substitutional N at the O site in a-InGaZnO with In:Ga:Zn = 2:1:1, O site, d(O–Ga) = 1.86, 1.88 Å, d(O–Zn) = 2.10 Å and d(O–In) = 2.14 Å in the defect-free cell / r2SCAN (remark: a learned potential made the glass; not checked against measurements, and a related check on crystals missed; one site in one model) / ΔE for filling V_O with ½N2 (q = 0 → -1, E_F = E_CBM, negative if favorable) -0.39 eV / ΔE for filling V_O with ½N2 (q = +2 → -1, E_F = E_CBM, negative if favorable) -0.13 eV
Cl_O in a-InGaZnO4 (cooling rate 3 K/ps), oxygen position formerly bound to one zinc (1.99 Å) and two indium atoms (2.03, 2.05 Å) / DD-PBE0 (remark: a learned potential made the glass; not checked against measurements; one site in one model) / ΔE for filling V_O with ½Cl2 (q = 0 → +1, E_F = E_CBM, negative if favorable) -1.11 eV / ΔE for filling V_O with ½Cl2 (q = +2 → +1, E_F = E_CBM, negative if favorable) -2.77 eV
one F atom replacing one O atom in amorphous In-Zn oxide (In:Zn atomic ratio 2:1), O site, originally CN = 4 with r(Zn–O) = 1.96, 2.04 Å and r(In–O) = 2.13, 2.20 Å / HSE06 (relaxed in HSE06) (remark: a learned potential made the glass; not checked against measurements; one site in one model) / ΔE for filling V_O with ½F2 (q = 0 → +1, E_F = E_CBM, negative if favorable) -4.51 eV
substitutional F at the O site in a-InGaZnO with In:Ga:Zn = 5:1:6, oxygen position formerly bound to one gallium (1.84 Å) and two indium atoms (2.06, 2.16 Å) / r2SCAN (remark: a learned potential made the glass; not checked against measurements; one site in one model; includes a lasting rearrangement of the glass) / ΔE for filling V_O with ½F2 (q = 0 → +1, E_F = E_CBM, negative if favorable) -4.00 eV / ΔE for filling V_O with ½F2 (q = +2 → +1, E_F = E_CBM, negative if favorable) -4.21 eV